Simulation summary

Task: estimate the SOGGA result for Mo2Sb3 (space group C2/m, monoclinic).
Answer: density of states within about 0.4 eV of the Fermi level 0.480 states/eV per atom

Task: estimate the PBEsol+DMFT result for V(O)^× (next to 2 H) in kieserite-type H2NiSeO5 (supercell of 36 atoms).
Answer: largest lasting moment of a d shell in the paramagnet 1.870 μB and largest instantaneous moment of a d shell 1.907 μB

Task: estimate the PBEsol result for the (110) surface of Ta3MoN4 (space group P2/m, monoclinic) (10.0 Å thick layer).
Answer: mean distance to the nearest neighbour 2.140 Å, distance between the film's outermost nuclei 8.765 Å and shortest distance between two atoms 2.073 Å

Q: What does HSE12 give for the (10-10) surface of Pb4S2SeTe (space group R-3m) (3.7 Å film) (remark: doubtful: it includes the strain energy of another functional's geometry)?
A: The surface energy is 0.39 J/m2.

Task: estimate the PBEsol result for Ca(Mg) in MgCeNi4 (space group F-43m, cubic) (1 of 8 replaced).
Answer: substitution energy 0.59 eV

Task: estimate the HSEsol result for Si substituting for Cu (site 1 of 2) in BaCu3O4 (space group Cmmm) (1 in 12) (remark: doubtful: the moment doesn't fit the electron count, so bands are partly filled on this k-mesh).
Answer: theoretical widest gap near the Fermi level 1.584 eV, theoretical gap between filled and empty levels 0.000 eV, net spin moment of the cell 3.249 μB and largest spin moment on one atom 0.630 μB

Task: estimate the LDA result for the (110) surface of Pd3Te2 (space group Cmcm, orthorhombic) (7.4 Å thick layer).
Answer: density of states within about 0.2 eV of the Fermi level 0.411 states/eV per atom

Task: estimate the vdW-DF-cx result for the (100) surface of Zr2Ni2Au (space group P4/mbm, tetragonal) (10.4 Å thick layer) (remark: doubtful: it includes the strain energy of another functional's geometry).
Answer: surface energy 2.47 J/m2

Q: What does PBEsol+D3 give for the (010) surface of CdSiPAs (space group Cc, monoclinic) (12.2 Å thick layer)?
A: The ionization energy is 5.32 eV.

Task: estimate the PBEsol result for a neutral Pd-on-Bi antisite in Pd5Ag2Bi (space group C2/m) (32-atom cell, from the pure elements).
Answer: formation energy 1.07 eV

Task: estimate the LDA result for Y4Ga2O (space group I4/mmm, tetragonal) (remark: doubtful: it includes the strain energy of another functional's geometry).
Answer: formation energy -1.31 eV/atom

Q: What does HISS give for L12 Pt3In (space group Pm-3m)?
A: The density of states within about 0.2 eV of the Fermi level is 0.574 states/eV per atom and the mean Fermi velocity is 5.080 10⁵ m/s.

Q: What does r²SCAN+SOC give for the (001) surface of Sr2IrN2 (space group I4/mmm) (18.6 Å film)?
A: The density of states within about 0.2 eV of the Fermi level is 0.729 states/eV per atom.

Q: What does HSE06 give for the (001) surface of NaCdSbS3 (space group C2/c, monoclinic) (16.5 Å thick layer)?
A: The electron affinity is 2.50 eV.

Task: estimate the PBEsol result for RhAg2Zn3 (space group P4/mmm, tetragonal).
Answer: volume 14.5 Å³/atom

Task: estimate the PET-MAD-S 1.6+D3(BJ) (machine-learned potential) result for Rb3AuI2 (space group I4/mmm, tetragonal).
Answer: elastic constant C44 2.56 GPa, Poisson's ratio (Hill average) 0.276, longitudinal speed of sound in a polycrystal 2.118 km/s, transverse speed of sound in a polycrystal 1.179 km/s and elastic Debye temperature 108.9 K